Computed values

- Mg₅Zn₂Ga₅ in C2/m, No. 12: DFT (r2SCAN) unscreened plasma frequency 6.52 eV, Fermi-surface rms average of vF 9.42 ×10⁵ m/s, ρ0λ product 11.7 ×10⁻¹⁶ Ω m², minimum unscreened plasma frequency 6.31 eV, maximum plasma frequency 6.83 eV, ρλ product along the best axis 10.8 ×10⁻¹⁶ Ω m²
- Nb₅Ir₄Pt in P4/mmm, No. 123: DFT (r2SCAN) formation enthalpy -0.62 eV atom⁻¹